DFT results

Q: What does r2SCAN+rVV10 give for SnNiCdSe4 [#82] (remark: not the ground state; doubtful: the run may have ended in a false, metastable or unconverged electronic or spin state)?
A: The density of states within about 0.2 eV of the Fermi energy is 0.512 states/eV per atom and the spin polarization ratio near the Fermi energy is -99.36 %.

Task: estimate the DFT-PBEsol result for Ti2WTaC4 [#156] (lattice parameters set to TaWMo2C4 values).
Answer: density of states within about 0.2 eV of the Fermi energy 0.598 states/eV per atom

Task: estimate the PBEsol+D3(BJ) result for Sr3CuAg2As3 [R32] (-2% biaxial strain in the (10-10) plane).
Answer: density of states within about 0.2 eV of the Fermi energy 0.180 states/eV per atom

Q: What does DFT (LDA) give for AlCaAs [#139]?
A: The density of states within about 0.2 eV of the Fermi energy is 0.475 states/eV per atom.

Q: What does DFT (LDA) give for RuMoTaTi [#99]?
A: The density of states within about 0.2 eV of the Fermi energy is 0.732 states/eV per atom and the ⟨v_F⟩ is 4.074 10⁵ m/s.

Task: estimate the TM result for In2Se [#164] ((11-20) biaxial strain, ε = -1.5%).
Answer: density of states within about 0.2 eV of the Fermi energy 0.329 states/eV per atom and ⟨v_F⟩ 9.510 10⁵ m/s

Q: What does DFT-PBEsol give for AuPtLaAl [#160]?
A: The density of states within about 0.2 eV of the Fermi energy is 0.567 states/eV per atom, the ⟨v_F⟩ is 5.683 10⁵ m/s, the Voigt–Reuss–Hill shear modulus is 27.81 GPa, the Young's modulus E in the Hill approximation is 76.46 GPa, the elastic modulus C11 is 159.1 GPa and the elastic modulus C12 is 81.76 GPa.

Q: What does DFT-PBEsol give for NiScC2 [#38]?
A: The density of states within about 0.2 eV of the Fermi energy is 0.356 states/eV per atom, the ⟨v_F⟩ is 3.069 10⁵ m/s, the Voigt–Reuss–Hill shear modulus is 105.5 GPa, the Young's modulus E in the Hill approximation is 266.4 GPa, the isotropically averaged Drude plasma energy is 3.101 eV and the directionally averaged resistivity–mean free path product is 17.07 10⁻¹⁶ Ω m².

Q: What does HISS+SOC give for Au4ZrMg3 [#229]?
A: The density of states within about 0.2 eV of the Fermi energy is 0.458 states/eV per atom.

Task: estimate the DFT-r2SCAN result for Al3MnTiHf2 [#183] (uniaxially strained by -1% along [11-20]) (remark: doubtful).
Answer: density of states within about 0.2 eV of the Fermi energy 0.477 states/eV per atom, spin polarization ratio near the Fermi energy 41.02 %, maximum spin magnetic moment on a single atom 3.405 Bohr magnetons, energy relative to the unstrained structure 1.001 meV atom⁻¹ and uniaxial normal stress (compression negative) -1.853 GPa

In the lab, GaMnGe (P4/nmm) shows an ordered moment of 1.66 μB (Cu2Sb type, for Mn, M(I) site).
Task: estimate the DFT-HSE06 result for GaMnGe [#129].
Answer: density of states within about 0.2 eV of the Fermi energy 0.220 states/eV per atom, spin polarization ratio near the Fermi energy 2.45 % and maximum spin magnetic moment on a single atom 4.023 Bohr magnetons

Q: What does DFT-r2SCAN give for GaRhRuHf [#216]?
A: The density of states within about 0.2 eV of the Fermi energy is 0.089 states/eV per atom.

Q: What does DFT (LDA) give for inverse Heusler CoFe2Si ((001) biaxial strain, ε = +0.75%)?
A: The density of states within about 0.2 eV of the Fermi energy is 0.598 states/eV per atom, the ⟨v_F⟩ is 3.066 10⁵ m/s, the spin polarization ratio near the Fermi energy is 1.30 %, the maximum spin magnetic moment on a single atom is 2.456 Bohr magnetons, the energy relative to the unstrained structure is 0.782 meV atom⁻¹ and the average of the two in-plane principal stresses (tension taken as positive) is 1.796 GPa.

Q: What does DFT-PBEsol give for CdZr4SiC2 [#187]?
A: The density of states within about 0.2 eV of the Fermi energy is 0.532 states/eV per atom, the Voigt–Reuss–Hill shear modulus is 64.61 GPa, the Young's modulus E in the Hill approximation is 166.8 GPa, the elastic modulus C11 is 239.4 GPa, the elastic modulus C12 is 88.08 GPa and the elastic modulus C13 is 79.07 GPa.

Q: What does DFT-PBEsol give for Sn2Rh [#225] (lattice parameters set to PtSn2 values)?
A: The density of states within about 0.2 eV of the Fermi energy is 0.428 states/eV per atom and the ⟨v_F⟩ is 7.846 10⁵ m/s.

Q: What does DFT-PBEsol give for In3CuLa4 [#25] (+1% [010] uniaxial strain, lateral dimensions fixed)?
A: The density of states within about 0.2 eV of the Fermi energy is 1.044 states/eV per atom, the energy relative to the unstrained structure is 0.556 meV atom⁻¹ and the uniaxial normal stress (compression negative) is 0.603 GPa.